Computed values

According to r²SCAN, Sc3Mo8N16 (P6_3/mmc, #194) has a formation energy of -0.89 eV/atom.
According to r2SCAN+D4, Bi4NbO7Cl3 (Cm) has a shear modulus of 31 GPa and a Young's modulus of 80 GPa.
According to PBEsol, a neutral Bi-site vacancy (VBi) in CaY4AgSiBi (Fmmm, #69) (Bi-rich) has a formation energy of 3.76 eV.
At the r2SCAN+rVV10 level, silicon diselenide (SiSe2) (I4_1/a, #88) shows a density of 3.71 g/cm³, an energy above competing phases of 13 meV/atom and a cohesive energy of 3.90 eV/atom. As measured, SiSe2 (phase not stated) has a density of 3.665 g/cm³ and a cohesive energy of 3.61 eV per atom (heats of formation).
At the r2SCAN+rVV10 level, Cs2SnS3 (C2/m, #12) shows a volume of 35.7 Å³/atom.
According to an optimally tuned hybrid (PBE-based), MgHgGe2P4 (I-4) has a tuned share of exact exchange at short range of 21.6 % and a spread of the Wannier function that it's tuned on of 1.92 Å².
According to HSE06, TaIrGe (F-43m) has a calculated least direct gap of 2.48 eV.
According to r2SCAN+U, FeAl7Mo8O24 (Pm) has a net magnetic moment of 0.00 μB/atom.
At the r²SCAN level, Ti4Au3N2 (P6_3/mmc, #194) shows a density of 10.78 g/cm³, an energy above competing phases of 61 meV/atom, a cohesive energy of 5.39 eV/atom and a states at Fermi level of 0.74 per eV per atom.
According to HSE06, wakefieldite (yttrium orthovanadate) has a calculated least direct gap of 4.49 eV. Experiment gives YVO4 (I41/amd) a band gap of 3.8 eV.
According to r²SCAN, TaPd5Te2 (I4/mmm, #139) has a shear modulus of 36 GPa and a Young's modulus of 85 GPa.
According to r²SCAN, Zn2GaTaN4 (Pbca, #61) has a density of 7.32 g/cm³, an energy above competing phases of 29 meV/atom and a cohesive energy of 4.76 eV/atom.
According to r²SCAN, Pt6Sn5 (C2/c, #15) has a shear modulus of 47 GPa and a Young's modulus of 127 GPa.
According to the study of doping limits (r2SCAN+rVV10, against HSE06's band edges), HfSe2S (P21/m) has a p-type doping limit above the valence-band top of -0.35 eV and a n-type doping limit below the conduction-band bottom of -0.51 eV.
According to r2SCAN+D3, Hf2Te (P4/nmm, #129) has a bulk modulus of 51 GPa.
According to DD-RSH-CAM with spin-orbit coupling, LiTlZnO3 (C2221) has a calculated band gap of 2.60 eV.